{"formula": "PtAl4Ge5 (platinum aluminum germanide)", "sg": "Cmcm", "xc": "DFT-r2SCAN", "formation energy per atom [eV per atom]": -0.29}
{"formula": "Mg19SbCN9S2", "sg": "P63/mmc", "xc": "DFT-HSE06", "theoretical bandgap [eV]": 0.94}
{"formula": "AlB8", "sg": "Pm", "xc": "DFT-r2SCAN", "atomic volume [Å³ per atom]": 7.9}
{"formula": "FeScGeSe5", "sg": "Cmc21", "xc": "r²SCAN+rVV10", "theoretical smallest direct gap [eV]": 0.49}
{"formula": "Cr2SiOSe4", "sg": "P-1", "xc": "r²SCAN+rVV10", "remark": "the magnetic order is undecided", "largest site-resolved magnetic moment [μ_B]": 3.32, "net magnetization [T]": 0.43, "abs((N_↑ − N_↓)/(N_↑ + N_↓)) at E_F [%]": 93, "energy of the lowest non-ferromagnetic order relative to the ferromagnetic state [meV per magnetic atom]": 0.0}
{"formula": "MoPNSe3", "sg": "Amm2", "xc": "r²SCAN+rVV10", "formation energy per atom [eV per atom]": -0.40}
{"formula": "MoGa2As4", "sg": "P-6m2", "xc": "DFT-HSE06", "theoretical bandgap [eV]": 0.68}
{"formula": "CaCuN (calcium copper nitride)", "sg": "P42/mmc", "case": "(103)-oriented surface", "xc": "DFT-r2SCAN", "remark": "may be polar", "specific surface energy [J/m²]": 1.36}
{"formula": "Mn5S8 (manganese sulfide)", "sg": "C2/m", "xc": "r²SCAN+rVV10", "atomic volume [Å³ per atom]": 17.8}
{"formula": "CsCr2OsO6 (cesium chromium osmium oxide)", "sg": "P6322", "case": "transition: Néel", "xc": "HSE06 fit to orders, Monte Carlo", "T_N (HSE06, fit to magnetic configurations) [K]": 79}
{"formula": "CuAlSnF7 (copper aluminum tin fluoride)", "sg": "P4/nmm", "xc": "r²SCAN+rVV10", "atomic volume [Å³ per atom]": 15.7}
{"formula": "Fe6H (iron hydride)", "sg": "P4/nmm", "case": "double counting: fixed, kelvin: 600", "xc": "r²SCAN+DMFT at 600 K with a fixed double counting", "proportion of states on the magnetic ions at the poorer edge of the DMFT band gap, defined as 0 if the gap is absent or set by a broad band [%]": 0.00}
{"formula": "Na3HgBiO (sodium mercury bismuth oxide)", "sg": "Cmcm", "xc": "DFT-r2SCAN", "atomic volume [Å³ per atom]": 22.1}
{"formula": "Zn2HfO4 (zinc hafnium oxide)", "sg": "Cc", "xc": "DFT-r2SCAN", "formation energy per atom [eV per atom]": -2.51}
{"formula": "CsRb2I2", "sg": "P-3m1", "case": "(01-11) surface", "xc": "r²SCAN+rVV10", "work function Φ [eV]": 1.89}
{"formula": "NaCaSb", "sg": "F-43m", "xc": "DFT-HSE06", "theoretical smallest direct gap [eV]": 2.47}